Simulation summary

[r2SCAN] MnInAlS4 (space group I-4, no. 82): volume = 23.2 Å3/atom
[r2SCAN+rVV10] Co4Ni3 (space group P63/m, no. 176), (12-30)-oriented surface: surface formation energy = 2.69 J/m2
[HSE06+D3] BiIn3S4 (space group Cc, no. 9): net magnetization = 0.00 μB per atom
[r2SCAN] orthorhombic BaCO3 (space group Pnma, no. 62): lattice thermal conductivity along the most conductive direction at 300 K (BTE, r2SCAN) = 2.64 W/m-K